With PET-OMAD-S (machine-learned potential), we obtain for Sn substituting for Ge (12-fold site) in Ta8Ge5 [R-3m] (1 in 10) an energy of substitution of 1.31 eV.
Calculations on NaLiCa₂Tl₂Sn₂ [P-4m2] with r2SCAN+D3(BJ)-ATM yield a mean atomic volume of 26.0 Å³/atom.
With LDA, we obtain for the Ge_O defect (site 2 of 4) in CaAl₂O₄ [P2₁/m] (1 in 32) (remark: doubtful) a theoretical largest gap near E_F of 1.748 eV.
Calculations on a neutral Zn vacancy (site 2 of 2) in MgSnZn2O4 [Cm] (32-atom cell) with PBEsol yield a theoretical largest gap near E_F of 1.512 eV and a theoretical HOMO-LUMO gap of 1.512 eV.
With MVS, we obtain for BaPt₂AsSb (0 1 0) [P2₁/m] (4.6 Å film) a WF of 3.39 eV.
With MS-PBEl, we obtain for a neutral Pd vacancy (site 5 of 5) in ScPd14Zn [P4/mmm] (32-atom cell, from the pure elements) (remark: doubtful: it includes the strain energy of another functional's geometry) a ΔE_f of 1.44 eV.
With PET-MAD-S 1.6+D3(BJ) (machine-learned potential), we obtain for the neutral V_Al defect (site 1 of 2) in InAl₃Sb₄ [I-42m] (32-atom cell, from the pure elements) a ΔE_f of 2.71 eV.
With HSE12s, we obtain for the Pd_Cu defect (next to 4 Cr and 8 Pt) in CrPt₄Cu₃ [C2/m] (1 in 12) (remark: doubtful: the average over energy may be far from the value at the Fermi level itself, and can even change the other way) a spin polarization near the Fermi level of 13.53 %.
With r2SCAN, we obtain for the neutral V_Y defect in Mg₃Y₃AgCuZn [P-6] (27-atom cell) a near-Fermi-level density of states (DOS, window half-width ≈ 0.4 eV) of 0.776 states/eV per atom.
Calculations on Au substituting for Al in Al [I4/mmm] (1 in 36) with r2SCAN yield an energy of substitution of -0.45 eV.
Calculations on MnCO₃ (0 0 1) [P2/c] (11.6 Å film) with HSE06 (remark: not the ground state) yield an E_vac − E_VBM of 6.81 eV.
Calculations on Os substituting for Fe (10-fold site) in Fe6B2Si [Immm] (1 in 24) with r2SCAN yield a near-Fermi-level density of states (DOS, window half-width ≈ 0.4 eV) of 0.600 states/eV per atom, a spin polarization near the Fermi level of -35.06 %, a M_tot per cell of 52.18 μB and a maximum local spin moment of 2.626 μB.
With HSE06, we obtain for Ti₃Si₅Ge [C2] a ΔE_f of -0.53 eV atom⁻¹.
With r2SCAN, we obtain for Mn (0 0 1) [Cmcm] (13.1 Å film) (remark: doubtful) a mean nearest-neighbour (NN) spacing of 2.274 Å, a vertical distance between the film's topmost and bottommost nuclei of 11.30 Å and a smallest interatomic separation of 2.244 Å.
Calculations on the (10-11) surface of Y3Pd3Ag2 [P63/mcm] (6.6 Å film) with PBEsol yield a near-Fermi-level density of states (DOS, window half-width ≈ 0.2 eV) of 0.625 states/eV per atom.
Calculations on Mg₃HfTi₂N₆ (0 1 0) [C2/m] (13.8 Å film) with HSEsol yield an E_vac − E_VBM of 5.04 eV.
Calculations on MnRuCoSn [F-43m] with PBEsol yield a near-Fermi-level density of states (DOS, window half-width ≈ 0.4 eV) of 0.760 states/eV per atom, a spin polarization near the Fermi level of 64.73 % and a maximum local spin moment of 3.142 μB.
With rVV10, we obtain for Ga4SeS3 [C2/m] (remark: without LO-TO splitting) a highest Γ-point phonon frequency of 342 cm⁻¹.
Calculations on the (100) surface of Cd5S3Se2 [Imm2] (8.4 Å film) with HISS yield a theoretical band gap E_g of 2.86 eV.
Calculations on V substituting for Cd in CdCN2 [R-3m] (25% V) with vdW-DF-cx yield a M_tot per cell of 3 μB and a maximum local spin moment of 2.627 μB.
With r2SCAN, we obtain for CrNbCN (11-20) [R3m] (9.2 Å film) a magnetic moment of 0.67 μB/atom.
Calculations on the neutral V_Zn defect (site 3 of 3) in Cu₆Zn₆In [C2/m] (26-atom cell) with LDA yield a near-Fermi-level density of states (DOS, window half-width ≈ 0.4 eV) of 0.267 states/eV per atom.
With B3LYP, we obtain for the Si_As defect in Al₄P₃As [P3m1] (1 in 4) (remark: doubtful) a theoretical largest gap near E_F of 1.850 eV, a M_tot per cell of 0.000 μB and a maximum local spin moment of 0.000 μB.
Calculations on the Sn_Ga defect (site 4 of 7) in Ga₇P₃As₄ [Imm2] (1 in 14) with mBEEF yield a theoretical largest gap near E_F of 1.011 eV and a theoretical HOMO-LUMO gap of 0.000 eV.
With PBEsol, we obtain for the Mg_Sc defect in LaScP [I4/mmm] (1 in 10) an energy of substitution of 0.22 eV.
Calculations on the C_O defect (next to 2 Zr) in Ruddlesden-Popper Ba₂ZrO₄ [I4/mmm] (1 in 20) with DD-r2SCANH yield a theoretical largest gap near E_F of 3.190 eV, a theoretical HOMO-LUMO gap of 3.190 eV and a M_tot per cell of 2 μB.
With PBEsol, we obtain for the Al_Zn defect in RuCu₃Zn₄ [P4/mmm] (1 in 16) a near-Fermi-level density of states (DOS, window half-width ≈ 0.4 eV) of 0.388 states/eV per atom.
Calculations on the neutral Zr_Pt defect in ZrPtS₃Se [P3m1] (24-atom cell, from the pure elements) with r2SCAN+D3(BJ) yield a ΔE_f of -2.86 eV.
Calculations on Cd2Sn2PAs3 [C2] with PBEsol yield a mean atomic volume of 27.3 Å³/atom.
Calculations on Nb-site vanadium in ilmenite-type LiNbO₃ [R-3] (1 in 8) with PBEsol yield an energy of substitution of 1.21 eV.
Calculations on the (110) surface of Rh2Cu5 [C2/c] (8.3 Å film) with mBEEF yield a WF of 4.77 eV.
Calculations on CdHgS₂ (10-10) [R-3m] (7.1 Å film) with HSE06 yield a CBM depth below vacuum of 4.47 eV.